r2SCAN meta-GGA gives interstitial O2 in amorphous In-Zn-O (In:Zn = 1:3) (charge -2, as a peroxide ion, with O bonded to Zn at 1.97 Å, Zn at 2.08 Å, and O bonded to Zn at 1.92 Å, Zn at 2.25 Å, Zn at 2.41 Å, Zn at 2.43 Å) (remark: a learned potential made the glass; in a larger cell the conduction band may take its electrons) a r(O–O) of 1.483 Å, a wavenumber of the highest harmonic normal mode of the defect in a frozen host of 841 cm⁻¹ and a mean Bader charge on those oxygen atoms of -0.71 e.
r2SCAN+rVV10 predicts that the reaction Si-C + NH3 → Si-NH2 + H-C of one molecule with one Si-C bond in amorphous hydrogenated silicon carbonitride (a-SiCN:H) containing 39 at.% hydrogen (Si36N22C28H54 model) (reaction at one 1.89 Å bond selected for a low product state, where the attacked Si has 1 H, 1 N and 2 C ligands and the departing C binds 1 H and 3 Si at 90°, 110° and 146° to that bond) (remark: the glass is a bond-switching model; rough, as the saddle's unstable mode wasn't resolved) has a transition-state ΔZPE with respect to the free molecule and the bare glass of 0.10 eV.
r2SCAN+rVV10 predicts that an antiparallel HfSe2/GaSe heterobilayer with AbbA CbA stacking (HfSe2 on top) (site order bottom to top, uppercase = anion, coherently strained layers) (remark: not checked against measurements) has a relative energy ΔE referenced to AbbA BaC stacking of -11.95 meV per unit cell, a vertical distance between the nearest atomic planes of adjacent layers of 3.182 Å, a change in electrostatic potential from the bottom vacuum to the top vacuum of -43.3 mV, an interlayer shear mode (SM) frequency for rigid layers of 14.1 cm⁻¹, an out-of-plane rigid-layer mode frequency of 25.5 cm⁻¹ and an areal density of electrons transferred from the bottom to the top layer of 0.73 ×10¹² cm⁻².
r2SCAN+rVV10 predicts that bis(ethylbenzene)molybdenum adsorbed on a full inhibitor layer of butanethiol (bound by BuSH → C4H9S* + ½ H2; 5.9 per nm²) on bare Mo(110) slab (1.54 nm² periodic slab model) has a minimum distance between hydrogen atoms of the molecule and hydrogen atoms of the inhibitors of 2.16 Å, a precursor Mo height above the top non-hydrogen atom of the undisturbed layer of 4.6 Å and a total Bader charge of the adsorbed molecule of 0.01 e.
LAK ΔSCF on r2SCAN geometries gives a Zn atom (neighbours O at 1.94, 1.94 and 1.96 Å; H at 1.74 Å; nearest metal Zn at 3.14 Å; 1.74 Å from the defect) at an O vacancy holding one H (charge +1; as H on metal; the missing O was bonded to 1 In, 2 Ga and 1 Zn; nearest metals Zn at 1.9 Å, In at 2.0 Å, Ga at 2.4 Å, Ga at 2.9 Å and Ga at 3.2 Å) in amorphous InGaZnO_x (In/Ga/Zn molar ratio 1/2/1) (remark: not checked against measurements; a learned potential made the glass; includes a lasting rearrangement of the glass; without the cell's charged background, about 0.2 eV higher per unit of positive charge) a ΔE_B(Zn 2p) with respect to the pristine-film Zn average of -0.29 eV.
HSE06 hybrid DFT predicts that a sulfur-for-nitrogen substitution in wurtzite AlN (minimum-energy configuration at every charge state) (remark: not checked against measurements) has a relaxation volume in charge state 0 of 14.5 Å³, a rate of change of formation energy with (001) in-plane biaxial tensile strain at charge 0 of -241 meV/%, a strain sensitivity of the defect formation energy under [100] uniaxial tensile stress, signed minimum over orientations (q = 0) of -90 meV/% and a dE_f/dε for uniaxial stress ∥ [100] (ε > 0 in tension, q = 0, max. over orientations) of -77 meV/%.
PBE0-D3(BJ)//ωB97X-D3(BJ) predicts that the gas-phase ion-pair formation e⁻ + HfCp(OMe)2 → HfCp(OMe)⁺ + OCH3⁻ + e⁻ (remark: not checked against measurements) has a thermochemical onset at 0 K of 9.33 eV.
DFT-LDA predicts that wurtzite-type Ga0.75Sc0.25N with boron substituted on 16.7% of the cation sites (zero stress, one Ga28Sc12B8N48 SQS supercell, best unconstrained minimum-energy path found for switching 48 f.u.) (remark: not checked against measurements) has a polarization switching barrier of 43.3 meV per formula unit.
r2SCAN with HSE06 band edges gives a scandium-for-carbon substitution in 4H-SiC (Wyckoff 2b site, 4-fold coordinated by Si, mean neighbour distance 1.88 Å) (remark: a further charge may be stable; this method missed its lab check) a highest stable defect charge state of 3 e and a minimum stable charge state of 0.00 e.
B3LYP-D4/C-PCM gives the aqueous SiH(GeH3)(OH)-GeH3 + HF2⁻ reaction (Si–Ge cleavage, SiGe cluster model) (plus 3 explicit H2O, etchant conc. 1 M, proceeding associatively) (remark: this method missed its lab check; a lower path may exist; ωB97M-V's barriers for Ge and SiGe are far above those from measured etch rates) a ΔG(lower → upper point) at T = 25 °C using the barrier-determining pair from ωB97M-V of 74.8 kJ/mol.
B2GP-PLYP-D3(BJ)//ωB97X-D3(BJ) gives the gas-phase dissociative ionization e⁻ + WEtF5 → WEtF4⁺ + F + 2 e⁻ (remark: not checked against measurements) a thermochemical onset at 0 K of 12.42 eV.
RPBE + transition-state theory with a kT/h prefactor gives near-interfacial oxygen vacancy in the Al2O3/GaN(0001) system (1.1 Å into the amorphous Al2O3 from interface 1, the Ga face, (0001), of GaN against Al2O3, total charge 0, reaction: the O vacancy + H2 → 2 H on its cations) (remark: one path at one site in one model; not checked against measurements) a base-10 logarithm of the zero-point-corrected forward rate in s⁻¹ at 125 °C of 7.5, a base-10 logarithm of the zero-point-corrected forward rate in s⁻¹ at 400 °C of 10.0, a log10 of the backward rate constant in s⁻¹, including ZPE correction, at 125 °C of -5.3 and a log10 of the backward rate constant in s⁻¹, including ZPE correction, at 400 °C of 2.4.
r2SCAN meta-GGA predicts that a defect pair of a substitutional boron atom and a substitutional nitrogen atom in C [Fd-3m, no. 227] (minimum-energy configuration at every charge state) has a relaxation volume at charge -1, Fermi level at the top of the valence band of 3.1 Å³, a ΔV_rel (q = -1, E_F = E_C) of 2.3 Å³, a biaxial strain coefficient of the defect formation energy ((001) plane, tensile positive), lowest value over all orientations, charge state -1, Fermi energy at the valence-band edge of -171 meV/%, a biaxial strain coefficient of the defect formation energy ((001) plane, tensile positive), highest value over all orientations, charge state -1, Fermi energy at the valence-band edge of -132 meV/%, a rate of change of the formation energy with uniaxial-stress tensile strain along [110], q = -1, Fermi energy at the valence band edge, lowest value over orientations of -164 meV/% and a max ∂E_form/∂ε for [110] uniaxial stress, tension positive, maximum taken over orientations, charge state q = -1, ε_F = VBM of 1 meV/%.
r2SCAN ΔSCF gives an arsenic interstitial in CuAu-type InGaAs2 (In and Ga in alternate (001) planes (the real alloy is mostly random), charge +1, atom: As with 1 Ga at 2.33 Å and 2 As at 2.44 Å, part of the defect) (remark: such values missed their lab check; one k-point can split like atoms by about 0.3 eV) an As 3d binding energy shift with respect to the pristine bulk of 0.65 eV, an initial-state contribution to the As 3d core-level shift relative to the perfect crystal of 0.62 eV and a core-hole screening component of the arsenic 3d XPS chemical shift vs. the defect-free crystal of 0.03 eV.
r2SCAN+rVV10 predicts that one In atom on a free-standing octahedral (1T) PtSe2 monolayer missing one Se atom from its upper face (relaxed adsorption geometry, approach from above) has a net Bader charge of In of 0.55 e, a Hirshfeld atomic spin moment, In of 0.04 μ_B, a M_tot of 1 μ_B and a minimum In–Pt distance of 2.96 Å.
HSE06 hybrid DFT predicts that interstitial hydrogen in A-La2O3 (charge 0, spin 1/2, about D3d symmetry, nucleus: H with 6 O at 2.47 Å and 6 La at 2.74 to 2.75 Å, part of the defect and with the most spin) (remark: this charge is never the stable one) has an isotropic ¹H HFCC a_iso of 1157 MHz, a ¹H anisotropic hyperfine constant b (A∥ = a + 2b) of 2.44 MHz, a Voronoi spin population of the atom of 0.654 electrons and a PAW-sphere s spin population of the atom of 0.310 electrons.